Simulation summary

Formula; Space group; Theory; Net magnetic moment [μB/atom]
K3Tl2NpS6; C2/m, monoclinic; r²SCAN+rVV10; 0.00
Sr5Ru4O15; P-3c1, trigonal; r²SCAN; 0.00
Ag2Cr2AsS6; C2/m, monoclinic; r²SCAN; 0.00
Sc4Mn4Si7; I4/mmm, tetragonal; r²SCAN; 0.00
Fe5Cr(PO4)6; R3, rhombohedral; r²SCAN+U; 0.06
VPt2Ag; P4/mmm, tetragonal; r²SCAN; 0.00
CuPdS6; P-1; r²SCAN+rVV10; 0.00
VPd2Au5; Pbam, orthorhombic; r²SCAN; 0.00
FeCo5; C2/m; r²SCAN; 1.98
Li2NiSn3O8; R-3m, rhombohedral; r²SCAN+U; 0.00
FeRuRh3; P21/m, monoclinic; r²SCAN; 0.00
WMnNi14; P4/mmm, tetragonal; r²SCAN; 0.70